DFT results

TiPdSi2 (100) (space group Pmn2_1, No. 31), film 3.9 angstroms in thickness by r²SCAN+rVV10 (remark: doubtful: it includes the strain energy of another functional's geometry) => surface formation energy 1.51 J/m2
pyrite-type PdAs2 (001), film 9.1 angstroms in thickness by DFT (PBE) => surface formation energy 0.71 J/m2
Ta2Ga3 (100) (space group P4/m, No. 83), film 15.8 angstroms in thickness by DFT (PBEsol) => surface formation energy 2.01 J/m2
TiGeO4 (010) (space group Cmmm, No. 65), film 13.0 angstroms in thickness by WC (remark: doubtful: it includes the strain energy of another functional's geometry) => surface formation energy 0.94 J/m2
Au (space group I4/mmm), (001) surface, 8.6 Å film by EAM (force field) => surface formation energy 1.61 J/m2; vs measured: Au (fcc, Fm-3m): mean surface energy = 1.4 J/m²
ScZn3 (0001) (space group P6_3/mmc, No. 194), film 6.6 angstroms in thickness by DFT (PBE) => surface formation energy 1.07 J/m2
MnVO4 (100) (space group Cmmm, No. 65), film 12.6 angstroms in thickness by MACE-MPA-0 (machine-learned potential) => surface formation energy 0.77 J/m2
zinc-blende NbN (110), film 6.7 angstroms in thickness by DFT (PBE) => surface formation energy 0.65 J/m2
LiFeP (space group P4/nmm), (100) surface, 5.5 Å film by rSCAN (remark: doubtful: it includes the strain energy of another functional's geometry) => surface formation energy 1.75 J/m2
ilmenite NiTiO3 (space group R-3), (0001) surface, 13.6 Å film by DFT (r2SCAN) (remark: not the ground state; doubtful: it includes the strain energy of another functional's geometry) => surface formation energy 1.94 J/m2
TiO2(B) (space group C2/m, No. 12), (001) slab, film 12.7 angstroms in thickness by LAK (remark: doubtful: it includes the strain energy of another functional's geometry) => surface formation energy 0.65 J/m2; vs measured: TiO2 (rutile, P42/mnm): mean surface energy = 2.2 J/m² (calorimetry)
Cd3MgZn2O6 (10-10) (space group P31m, No. 157), film 15.2 angstroms in thickness by DFT (r2SCAN) => surface formation energy 0.78 J/m2
CaV2As2 (space group P-3m1), (11-20) surface, 3.9 Å film by DFT (PBEsol) (remark: doubtful: it includes the strain energy of another functional's geometry) => surface formation energy 1.31 J/m2
monoclinic AlNbO4 (100), film 17.4 angstroms in thickness by DFT (PBE) (remark: doubtful: it includes the strain energy of another functional's geometry) => surface formation energy 1.36 J/m2
TiMo (010) (space group Cmmm, No. 65), film 21.0 angstroms in thickness by PET-OMat-S (machine-learned potential) => surface formation energy 1.95 J/m2
WC-type MoN (11-20), film 7.2 angstroms in thickness by SevenNet-0 (machine-learned potential) => surface formation energy 1.31 J/m2
K2TiF6 (10-10) (space group P-3m1, No. 164), film 4.9 angstroms in thickness by DFT (PBEsol) => surface formation energy 0.22 J/m2
hexagonal NbSi2 (0001), film 8.8 angstroms in thickness by vdW-DF-C09 (remark: doubtful: it includes the strain energy of another functional's geometry) => surface formation energy 2.72 J/m2
TiNbO4 (100) (space group I-4m2, No. 119), film 3.9 angstroms in thickness by DFT (PBE) => surface formation energy 0.48 J/m2
MoIr (11-20) (space group P-6m2, No. 187), film 8.2 angstroms in thickness by DFT-LDA => surface formation energy 3.51 J/m2
Mn2CoNiP2 (010) (space group P2_1/m, No. 11), film 5.1 angstroms in thickness by DFT (PBEsol) => surface formation energy 2.32 J/m2
rock-salt PbSe (space group Fm-3m), (110) surface, 10.7 Å film by RPBE (remark: doubtful: it includes the strain energy of another functional's geometry) => surface formation energy 0.29 J/m2
alpha-quartz-type BeF2 (0001), film 10.4 angstroms in thickness by PW91 (remark: doubtful: it includes the strain energy of another functional's geometry) => surface formation energy 0.83 J/m2
InBi (100) (space group P4/nmm, No. 129), film 12.4 angstroms in thickness by DFT (PBEsol) (remark: doubtful: it includes the strain energy of another functional's geometry) => surface formation energy 0.53 J/m2